Simulation summary

We ran RPBE//rev-vdW-DF2 on NH₂* → NH* + H* on the Al-terminated Ni₂Al₃(101̄1) surface and found that its activation energy (E_a) relative to the adsorbed reactant state is 1.75 eV. When Ir(CH₂CHCH₂)(CO)₃* → Ir(CH₂CHCH)(CO)₃* + H* on Ir(111) precovered with 7.4 O/nm² (1.61 nm² cell) is calculated with rev-vdW-DF2 (remark: this method missed its lab check on clean surfaces' barriers; a ligand is bound by another atom than usual; an adsorbed state may be short-lived; the barrier may be far too high, as the path may not begin at the reactant's lowest pose), the activation energy (E_a) relative to the adsorbed reactant state is 1.32 eV. When the reaction MoO2(acac)2* → MoO2(CH3C(O)CHC(CH2)O)(acac)* + H* on Mo(321) (acac: acetylacetonate) is calculated with RPBE//rev-vdW-DF2 (remark: the barrier may be far too high, as the path may not begin at the reactant's lowest pose), the activation energy (E_a) relative to the adsorbed reactant state is 0.42 eV. When the reaction HfCpNCl2* → HfCpCl2* + N* on Hf/N-terminated HfN(100) is calculated with r2SCAN+rVV10//rev-vdW-DF2 (remark: the same calculation in rev-vdW-DF2 missed its lab check; the saddle has no imaginary mode on a rigid slab), the activation energy (E_a) relative to the adsorbed reactant state is 2.09 eV. We ran r2SCAN+rVV10//rev-vdW-DF2 on the surface reaction Al(CH₂CHCH₂)* ⟶ Al* + CH₂CHCH₂* over aluminum-terminated NiAl (100) (remark: the same calculation in rev-vdW-DF2 missed its lab check; the saddle has no imaginary mode on a rigid slab; the barrier may be too low, as DFT didn't follow the whole path) and found that its activation energy (E_a) relative to the adsorbed reactant state is 0.39 eV. We ran optB88-vdW//rev-vdW-DF2 on the reaction Ru(cymene)(chd)* → Ru(cyclo[CH2CHCHCHCHCH])(cymene)* + H* on Ru(10-15) precovered with 0.6 cymene per nm² (1.69 nm² cell, chd: 1,3-cyclohexadiene, cymene: p-cymene) (remark: the same calculation in rev-vdW-DF2 missed its lab check on clean surfaces' barriers; an adsorbate's ring lies on the surface, and has nearly left its metal; it may split as it lands; the barrier may be far too high, as the path may not begin at the reactant's lowest pose; the layer rearranges into a higher form than its reference, and a lower one may exist; the search may have missed a lower arrangement of the layer) and found that its activation energy (E_a) relative to the adsorbed reactant state is 0.66 eV. We ran r2SCAN+rVV10//rev-vdW-DF2 on the reaction RhCl(PF3)* → RhCl* + PF3* on Rh(100) (remark: the same calculation in rev-vdW-DF2 missed its lab check; an earlier saddle may be higher) and found that its activation energy (E_a) relative to the adsorbed reactant state is 0.00 eV. We ran rev-vdW-DF2 on the reaction Al(CH3CH(CH2)CH3)(acac)* → Al(CH3CH(CH2)CH3)* + acac* on Al/Cu-terminated θ-CuAl2(101) (acac: acetylacetonate) (remark: this method missed its lab check) and found that its activation energy (E_a) relative to the adsorbed reactant state is 1.34 eV. When the reaction acac* → CH3CCHC(CH3)O* + O* on Al/Cu-terminated η2-CuAl(001) (axes b < c < a) (acac: acetylacetonate) is calculated with RPBE//rev-vdW-DF2, the activation energy (E_a) relative to the adsorbed reactant state is 0.64 eV. When splitting of RuCl₂(CO)₂* into RuCl₂(CO)* + CO* on the mixed aluminum/ruthenium-terminated RuAl(110) surface is calculated with RPBE//rev-vdW-DF2 (remark: an earlier saddle may be higher), the activation energy (E_a) relative to the adsorbed reactant state is 0.24 eV. We ran RPBE//rev-vdW-DF2 on the reaction Al(CH3CH(CH2)CH3)Br2* → Al(CH3CH(CH2)CH3)Br* + Br* on Al-terminated D023-ZrAl3(110) and found that its activation energy (E_a) relative to the adsorbed reactant state is 0.01 eV and its transition-state energy relative to the gas-phase reactant is -0.96 eV. We ran rev-vdW-DF2 on the reaction NiCp(NO)* → Ni(Cp)* + NO* on Ni-terminated δ-Ni2Si(100) (axes b < a < c) precovered with 5.7 CH3 per nm² (1.05 nm² cell) (remark: this method missed its lab check on clean surfaces' barriers; the layer rearranges into a higher form than its reference, and a lower one may exist; DFT didn't follow the whole path) and found that its activation energy (E_a) relative to the adsorbed reactant state is 0.82 eV and its transition-state energy relative to the gas-phase reactant is -0.65 eV. When the reaction W(CH3)2(CH)* → W(CH3)(CH)* + CH3* on W(110) is calculated with optB88-vdW//rev-vdW-DF2 (remark: the same calculation in rev-vdW-DF2 missed its lab check; an earlier saddle may be higher), the activation energy (E_a) relative to the adsorbed reactant state is 0.56 eV. When splitting of Ti(C₆H₆)₂(NH₃)* into Ti(C₆H₆)(NH₃)* + C₆H₆* on the mixed nitrogen/titanium-terminated TiN(100) surface is calculated with RPBE//rev-vdW-DF2 (remark: the path may rise further; only an estimate, as no saddle converged), the activation energy (E_a) relative to the adsorbed reactant state is 0.89 eV. When the reaction Zr(CH3O)(MeCp)2(CH3)* → Zr(CH3O)(MeCp)2(CH2)* + H* on Si-terminated ZrSi2(021) (axes c < a < b) is calculated with RPBE//rev-vdW-DF2, the activation energy (E_a) relative to the adsorbed reactant state is 1.01 eV and the transition-state energy relative to the gas-phase reactant is 1.07 eV. We ran rev-vdW-DF2 on the reaction SiH3N(CH3)2* → N(CH3)2* + SiH3* on Ru/Si-terminated CsCl-type RuSi(110) precovered with 2.1 tmm per nm² (0.97 nm² cell, tmm: trimethylenemethane) (remark: this method missed its lab check on clean surfaces' barriers; an adsorbed state may be short-lived; it may split as it lands; the layer rearranges into a higher form than its reference, and a lower one may exist; only an estimate, as no saddle converged) and found that its activation energy (E_a) relative to the adsorbed reactant state is 1.65 eV.